First-principles data

Crystal  Symmetry  Method  Result
ScNb3Zr2  P-62m  sX-LDA  N(E) within ~0.2 eV of EF 1.015 states/eV per atom
Pd6AgAu3In2  Cm  GGA-PBEsol  volumetric mass density 13.52 g cm⁻³; mean distance to the closest neighbouring atom 2.765 Å; a 8.370 Å; unit-cell parameter b 7.453 Å; lattice parameter c 6.518 Å; lattice parameter β (conventional cell) 108.8 °